Simulation summary

HSEsol predicts that a sheet of Sc3SbAs2Se3Te6 (remark: doubtful: it includes the strain energy of another functional's geometry) has a ΔE_mix vs. isostructural 2D ScSbSeTe2 and 2D ScAsSeTe2 of -4.336 meV atom⁻¹.